DFT results

NbIr₇ [Fm3̄m] by rVV10 → density of states within about 0.4 eV of the Fermi level 0.755 states/eV per atom
Mg₇PdC₄ [Immm], near configuration by DFT (LDA) → calculated widest gap near the Fermi level 0.245 eV, calculated gap between filled and empty levels 0.000 eV
UPS [P4/nmm], (100) facet, 14.8-Å-thick slab by DFT-PBEsol → surface energy 1.45 J/m2
Ti₄NiGaN₂ [P6̄m2] by r2SCAN+rVV10 → calculated band gap 0.00 eV